First-principles data

Task: estimate the DFT-LDA result for monoclinic YScTaNbO8 (P2) (remark: doubtful: it includes the strain energy of another functional's geometry).
Answer: energy of mixing from YScTa2O8 and YScNb2O8 in the P2 structure -0.174 meV/atom